Computed values

DFT-HSE06 predicts that CdZrZn2 in P4/mmm, #123 has an electronic density of states near the Fermi level (within about 0.2 eV) of 0.374 states/eV per atom and a mean Fermi velocity ⟨v_F⟩ of 7.262 10⁵ m/s.

DFT-HSE06 gives chromium(II) sulfide (CrS) in P63/mmc, #194 (in the CrSe lattice) an electronic density of states near the Fermi level (within about 0.2 eV) of 0.297 states/eV per atom, an electron spin polarization in an energy window around E_F of 100 % and a largest single-site spin moment (m_max) of 3.931 μB. Measurements on unstrained CrS (monoclinic, C2/c) find an ordered moment of 3.4 μB (for Cr, neutron diffraction).

DFT-HSE06 gives MnNi3Ga2 in P-3m1, #164 (biaxial ε_∥ = +0.75%, (0001) plane) an electronic density of states near the Fermi level (within about 0.2 eV) of 0.368 states/eV per atom, an electron spin polarization in an energy window around E_F of -40.17 % and a largest single-site spin moment (m_max) of 4.189 μB.

HSE06+D3(BJ) gives Hf2TiTe6 in P-3m1, #164 (biaxial ε_∥ = +2%, (0001) plane) an electronic density of states near the Fermi level (within about 0.2 eV) of 0.217 states/eV per atom, a total energy per atom referenced to zero strain of 6.490 meV per atom and a mean biaxial stress (tension positive) of 1.851 GPa.

DFT-HSE06 predicts that dinickel silicide (Ni2Si) in Pmmn, #59 (in the Ni2Ge lattice) has an electronic density of states near the Fermi level (within about 0.2 eV) of 0.222 states/eV per atom.

DFT-r2SCAN gives Ca2ZnCd3Ga2Al2 in C2, #5 (shear strain of +0.75% between the [001] and [010] directions) an electronic density of states near the Fermi level (within about 0.2 eV) of 0.318 states/eV per atom, a total energy per atom referenced to zero strain of 0.102 meV per atom and a shear stress of 0.224 GPa.

DFT-HSE06 predicts that Hf3Rh in Fm-3m (on the lattice of Nb3Rh) has an electronic density of states near the Fermi level (within about 0.2 eV) of 0.872 states/eV per atom and a mean Fermi velocity ⟨v_F⟩ of 5.168 10⁵ m/s.

DFT-PBEsol predicts that TaTi3Mo4 in Pmm2, #25 (in the TaW3Mo4 lattice) has an electronic density of states near the Fermi level (within about 0.2 eV) of 1.198 states/eV per atom.

DFT-PBEsol gives MoRu4Co in R3, #146 (under biaxial strain of +1.6% in the (0001) plane, other dimensions fixed) an electronic density of states near the Fermi level (within about 0.2 eV) of 1.214 states/eV per atom, a total energy per atom referenced to zero strain of 15.02 meV per atom and a mean biaxial stress (tension positive) of 10.90 GPa.

DFT-HSE06 predicts that fluorite-type lutetium dihydride has an electronic density of states near the Fermi level (within about 0.2 eV) of 0.161 states/eV per atom and a mean Fermi velocity ⟨v_F⟩ of 8.727 10⁵ m/s.

DFT-r2SCAN gives Ca4GeAs in P4/mmm (on the lattice of Ca4SnAs) an electronic density of states near the Fermi level (within about 0.2 eV) of 0.442 states/eV per atom, a direction-averaged Drude plasma frequency of 2.604 eV, an in-plane Drude plasma frequency of 2.519 eV, a Drude plasma frequency for light polarized along c of 2.768 eV, a mean ρ_0 × λ over crystal directions of 31.11 10⁻¹⁶ Ω m² and a (ρλ)_ab of 33.76 10⁻¹⁶ Ω m².

HISS gives monoclinic NiTi (under uniaxial strain of -1% in the [100] direction) an electronic density of states near the Fermi level (within about 0.2 eV) of 0.223 states/eV per atom, a mean Fermi velocity ⟨v_F⟩ of 4.521 10⁵ m/s, a total energy per atom referenced to zero strain of 0.580 meV per atom and a uniaxial stress (tension positive) of -2.001 GPa.

DFT-HSE06 gives HfTi2 in P-62m an electronic density of states near the Fermi level (within about 0.2 eV) of 0.533 states/eV per atom.

r2SCAN+SOC predicts that V2Pt3Ir3 in P-6m2, #187 has an electronic density of states near the Fermi level (within about 0.2 eV) of 0.822 states/eV per atom.

DFT-HSE06 gives CaPd3B in P4mm, #99 (shear strain of +4.5% between the [001] and [110] directions) an electronic density of states near the Fermi level (within about 0.2 eV) of 0.358 states/eV per atom, a total energy per atom referenced to zero strain of 0.831 meV per atom and a shear stress of 0.457 GPa.

DFT-HSE06 predicts that TiNb3C2 in P3m1, #156 has an electronic density of states near the Fermi level (within about 0.2 eV) of 0.504 states/eV per atom.